Calculated properties

* amorphous InGaZnO4 (cooled at 270 K/ps), O atom (bonded to 1 In and 3 Zn; 2.66 Å from the defect) at an O vacancy holding two H (charge 0; as two H on metals; the missing O was bonded to 2 In and 1 Ga; nearest metals Ga at 1.8 Å, In at 2.3 Å, Zn at 2.8 Å, In at 2.9 Å and Zn at 3.5 Å): r2SCAN (remark: not checked against measurements; a learned potential made the glass; includes a lasting rearrangement of the glass; with the core hole its sign may differ) initial-state ΔBE(O 1s) vs. the O mean in the defect-free film -0.51 eV, defect-induced initial-state shift in the O 1s binding energy of the same atom -0.46 eV
* the gas-phase dissociation SiHClBr → SiHCl + Br: PBE0-D3(BJ)//ωB97X-D3(BJ) (remark: not checked against measurements) BDE(0 K) 2.86 eV
* adsorbate-free Mo (110) facet, surface Mo atom (bonded to 10 Mo, and to Cl of the adsorbate; level with the adsorbate-free surface's top heavy atom) beside intact adsorbed HfCl4, surface concentration Γ = 0.89 nm⁻²: r2SCAN+rVV10 shortest Mo–Mo bond length 2.67 angstrom, maximum Mo–Mo bond length 3.17 angstrom, distance from surface Mo to the bonded Cl atom of the adsorbate 2.72 angstrom
* beta-Si3N4 (P63/m), P on Si's site next to a vacancy of N, charge +1, spin 1/2, on the N site with 3 Si at a mean 1.74 Å, about C1 symmetry, nucleus: Si with 3 N at 1.73 to 1.75 Å, 2.96 Å from the atom with the most spin: r2SCAN on HSE06 geometries (remark: this charge is never the stable one; the isotropic part lacks core polarization) ²⁹Si Fermi contact term -258 MHz, A$_{dip}$(²⁹Si) (A∥ = A$_{iso}$ + 2A_dip) -19.7 MHz
* Cu (Fm$\bar{3}$m, cubic), In solute atom at the (111) surface, In dopant occupying a step-edge Cu lattice site, one dopant per 7.6 Å step length, non-reconstructed (332) vicinal slab, 11.7 Å terraces, close-packed B-step with a triangular microfacet: PBEsol (remark: converged only to about 0.04 eV) work-function shift Δφ with respect to the clean surface 0.01 eV
* TiN (Fm$\bar{3}$m, cubic), vacancy-assisted Pd migration, occupying the N lattice site, associated with a missing N atom: RPBE on r2SCAN geometries (remark: the same calculation in r2SCAN missed its lab check) extrinsic diffusion activation energy (fixed vacancy concentration) 3.13 eV
* hexagonal GaN, Ru on the Ga site (RuGa), defect charge of +1: r2SCAN d(Ru–N) for the 3 closest N atoms 1.95 angstrom, Ru–N bond-stretching stiffness for each of the 3 N atoms closest to Ru 10.9 eV/Å², distance between Ru and its 4th closest N neighbour 2.00 angstrom, k$_{stretch}$(Ru–N) for the 4th nearest N 9.6 eV/Å²
* Si(110):H, reaction SiCl2(g) + H* → SiHCl2* (insertion in a surface bond) at a surface Si atom, surface cell area 1.25 nm²: ωB97M-V//r2SCAN+rVV10 (remark: not checked against measurements) activation barrier relative to the adsorbed state 0.80 eV, apparent barrier referenced to separated reactants 0.42 eV, energy barrier of the reverse step 2.12 eV, E$_a$,overall (largest energy increase from any state to a later one) 0.80 eV